K2TlTiBr6 (P-1) by r²SCAN+U+rVV10 => mean K Bader volume 23.2 Å^3, mean Tl Bader volume 32.1 Å^3, mean Ti Bader volume 10.4 Å^3, mean Br Bader volume 40.4 Å^3
ClMoO4Sm (C2/m, No. 12) by r²SCAN => mean Sm Bader volume 15.3 Å^3, mean Mo Bader volume 11.1 Å^3, mean O Bader volume 16.6 Å^3, mean Cl Bader volume 31.7 Å^3
Cs2ZnH4 (Pnma) by r²SCAN => mean Cs Bader volume 38.9 Å^3, mean Zn Bader volume 16.8 Å^3, mean H Bader volume 13.7 Å^3
Al11IrLa (C2/m, No. 12) by r²SCAN => mean La Bader volume 22.1 Å^3, mean Ir Bader volume 38.0 Å^3, mean Al Bader volume 14.8 Å^3
As6In2Sr5 (Pbam, No. 55) by r²SCAN+rVV10 => mean Sr Bader volume 19.8 Å^3, mean In Bader volume 23.4 Å^3, mean As Bader volume 37.0 Å^3
Mg2Ti3VS8 (Cm) by r²SCAN => mean Mg Bader volume 6.3 Å^3, mean Ti Bader volume 9.6 Å^3, mean V Bader volume 10.7 Å^3, mean S Bader volume 27.8 Å^3
Ag2Al4Mg3 (C2/m, No. 12) by r²SCAN => mean Mg Bader volume 7.1 Å^3, mean Ag Bader volume 30.2 Å^3, mean Al Bader volume 22.1 Å^3
NbO6TaZn (P-31c, No. 163) by r²SCAN => mean Zn Bader volume 9.5 Å^3, mean Ta Bader volume 9.0 Å^3, mean Nb Bader volume 8.9 Å^3, mean O Bader volume 12.8 Å^3